DFT results

DD-PBE0 run on N on O's site in amorphous InGaZnO4, at an O site originally bonded to Ga at 1.89 Å, Zn at 2.02 Å, In at 2.18 Å (remark: a learned potential made the glass; not checked against measurements, and a related check on crystals missed; one site in one model) finished: reaction energy of filling the O vacancy (negative if favourable) (from ½N2, charge 0 when empty and -1 when filled, Fermi level at the conduction band minimum) = -0.99 eV, reaction energy of filling the O vacancy (negative if favourable) (from ½N2, charge +2 when empty and -1 when filled, Fermi level at the conduction band minimum) = -1.56 eV